Calculated properties

| compound | space group | case | functional | remark | dissociative adsorption barrier of gas-phase NH₃ (r2SCAN) [eV] |
|---|---|---|---|---|---|
| Tm₃Cu₄Si₄ | Immm | (121) surface | DFT-r2SCAN | on (121), with the saddle 0.17 eV below the gas | 0.00 |